Simulation summary

bare TiN(100), reaction HBpin → C6H12BO2* + H* (by C-H scission, with the H going to the surface's N; HBpin = pinacolborane), 1.16 nm² cell by r²SCAN+rVV10 (remark: this method missed its lab check on barriers) -> ΔE‡ (from the adsorbed state) 1.41 eV, E_TS − E(separated reactants) -0.37 eV
α-cristobalite SiO2(101) with 4.9 single silanols per nm², etch step (*O)3SiF + FNO(g) → (*O)2SiF2 + *ONO (FNO breaking the Si-O back bond), 1.63 nm² cell by ωB97M-V//r²SCAN+rVV10 with a CCSD(T) cluster correction (remark: r2SCAN+rVV10 missed its lab check on barriers; a lower path may exist) -> ΔE‡ relative to the adsorbed state 0.96 eV, transition-state energy vs. reactants at infinite separation 0.48 eV, activation barrier in the reverse direction 0.27 eV, largest cumulative energy rise between any state and a later one on the reaction pathway 0.96 eV